Calculated properties

Q: What does N12-SX give for Al in P6/mmm?
A: The density of electronic states g(E) within roughly 0.2 eV on either side of the Fermi level is 0.389 states/eV per atom and the ⟨v_F⟩ is 14.49 10⁵ m/s.